First-principles data

Tl(0001) deposited on Sn-terminated Ti2SnC(0001) by r²SCAN+rVV10 → work of separation 1.06 J/m², work of adhesion (at most twice the metal's surface energy) 0.938 J/m², contact angle 0 degrees, spacing 2.92 Å
K(100)/KH(100) interface by r²SCAN+rVV10 (remark: this method failed a lab check: work of separation) → work of separation 0.108 J/m²